{"compound": "Mn2Cl3F", "space_group": "C2/m", "method": "r2SCAN+U+rVV10 shifted to the HSE06 gap", "refractive index at 589 nm (nearly perpendicular to the bc plane)": 1.71, "refractive index at 589 nm (at 4° from c)": 1.74, "refractive index at 589 nm (along b)": 1.74}
{"compound": "InAlS3", "space_group": "P61", "method": "r2SCAN shifted to the HSE06 gap", "refractive index at 589 nm (across c)": 2.37, "refractive index at 589 nm (along c)": 2.38}
{"compound": "NaVIO₆", "space_group": "P312", "method": "r2SCAN shifted to the HSE06 gap", "refractive index at 589 nm (across c)": 2.19, "refractive index at 589 nm (along c)": 1.86}
{"compound": "CsRb2V3F12", "space_group": "P-1", "method": "r2SCAN+U shifted to the HSE06 gap", "refractive index at 589 nm (at 10° from c)": 1.49, "refractive index at 589 nm (at 21° from b)": 1.50, "refractive index at 589 nm (nearly perpendicular to the bc plane)": 1.53}
{"compound": "Li3LuI6", "space_group": "C2", "method": "r2SCAN+rVV10 shifted to the HSE06 gap", "refractive index at 589 nm (nearly perpendicular to the ab plane)": 2.10, "refractive index at 589 nm (at 9° from a)": 2.11, "refractive index at 589 nm (along b)": 2.11}
{"compound": "CsAgCu₂Se₂", "space_group": "C2/m", "method": "r2SCAN+rVV10 shifted to the HSE06 gap", "refractive index at 589 nm (along c)": 2.26, "refractive index at 589 nm (along a)": 2.49, "refractive index at 589 nm (along b)": 2.60}
{"compound": "Al₂SnCl₈", "space_group": "C2/c", "method": "r2SCAN+rVV10 shifted to the HSE06 gap", "refractive index at 589 nm (nearly perpendicular to the bc plane)": 1.82, "refractive index at 589 nm (at 7° from c)": 1.83, "refractive index at 589 nm (along b)": 1.84}
{"compound": "Cs₂Pm₂PaSe₆", "space_group": "C2/m", "method": "r2SCAN+rVV10 shifted to the HSE06 gap", "refractive index at 589 nm (perpendicular to the ab plane)": 2.16, "refractive index at 589 nm (along b)": 2.50, "refractive index at 589 nm (along a)": 2.50}
{"compound": "Mg₃SnSe₄", "space_group": "I4̄2m", "method": "r2SCAN+rVV10 shifted to the HSE06 gap", "refractive index at 589 nm (across c)": 2.90, "refractive index at 589 nm (along c)": 2.65}
{"compound": "FrH₂AsO₄", "space_group": "Fdd2", "method": "r2SCAN shifted to the HSE06 gap", "refractive index at 589 nm (along a)": 1.60, "refractive index at 589 nm (along b)": 1.64, "refractive index at 589 nm (along c)": 1.59}
{"compound": "AgInGeO₄", "space_group": "I4̄", "method": "r2SCAN shifted to the HSE06 gap", "refractive index at 589 nm (across c)": 1.90, "refractive index at 589 nm (along c)": 1.85}
{"compound": "Ca3La2N4", "space_group": "C2/m", "method": "r2SCAN shifted to the HSE06 gap", "refractive index at 589 nm (at 43° from c)": 2.31, "refractive index at 589 nm (at 15° from a)": 3.28, "refractive index at 589 nm (along b)": 4.17}
{"compound": "Y₄MnOS₆", "space_group": "P6₃mc", "method": "r2SCAN shifted to the HSE06 gap", "refractive index at 589 nm (across c)": 2.60, "refractive index at 589 nm (along c)": 2.66}
{"compound": "EuZnCl₄", "space_group": "I4₁/a", "method": "r2SCAN+rVV10 shifted to the HSE06 gap", "refractive index at 589 nm (across c)": 1.82, "refractive index at 589 nm (along c)": 1.80}
{"compound": "C₁₈H₁₄O₃", "space_group": "P1̄", "method": "r2SCAN+rVV10 shifted to the HSE06 gap", "refractive index at 589 nm (at 27° from b)": 1.61, "refractive index at 589 nm (at 55° from a)": 2.17, "refractive index at 589 nm (at 30° from c)": 2.94}
{"compound": "CsK₂V₃F₁₂", "space_group": "P1̄", "method": "r2SCAN+U shifted to the HSE06 gap", "refractive index at 589 nm (at 14° from c)": 1.47, "refractive index at 589 nm (at 18° from b)": 1.48, "refractive index at 589 nm (nearly perpendicular to the bc plane)": 1.50}